According to r2SCAN, Pb<sub>Se</sub><sup>×</sup> (site 1 of 2) in ordered PbS<sub>0.4</sub>Se<sub>0.6</sub> (C2/m) (relative to the pure elements, supercell of 30 atoms) (remark: doubtful) has a formation energy of 2.93 eV. According to WC, the (11-20) surface of ScAlN2 (P3m1) (10.0 Å film) has an IP of 4.10 eV.